crystal & space group & case & theory & average DOS within approximately ±0.2 eV of the Fermi level [states/eV per atom] \\
\hline
TiTaSi$_{4}$ (110) surface & F222, No. 22 & 6.2 Å film & r2SCAN & 0.575 \\